Simulation summary

[r²SCAN] ScInI6 (space group P-31m, #162): heat of formation = -1.00 eV/atom
[r²SCAN] Mn3Al (space group I4/mmm, #139): largest site-resolved magnetic moment = 3.61 μ_B, spontaneous magnetization = 0.44 T, abs(P(EF)) = 79 %
[r²SCAN] ordered In0.5Al0.5P (120) (space group Pna2_1, #33): surface energy = 0.77 J/m^2
[r2SCANh] FrCa8Ga9Ta2Si6TeO42 (space group C2, #5): atomic volume = 12.6 Å³/atom
[HSE06] Cu2MoO4 (space group Pn-3m, #224): net spin moment = 0.00 μB/atom
[r2SCAN+rVV10] RbZnH2 (201) (space group P4/mbm, #127): surface energy = 0.20 J/m^2
[r2SCAN+rVV10] orthorhombic zinc silicon nitride (320) (space group Pna2_1, #33) (remark: may be polar): surface energy = 2.61 J/m^2
[r²SCAN] AcRhSi3 (10-4) (space group C2/m, #12): surface energy = 1.13 J/m^2
[r2SCAN+rVV10] SrBi2O4 (space group I4/mmm): B0 = 51 GPa
[r²SCAN] Mg2RhSi (space group P63/mmc): atomic volume = 16.7 Å³/atom
[r²SCAN] LuHf2TaC4 (space group R-3m, #166): modulus of elasticity in shear = 183 GPa, Young's modulus E = 435 GPa
[r2SCAN+rVV10] ZrTiSe4 (space group P2/m): theoretical bandgap = 0.00 eV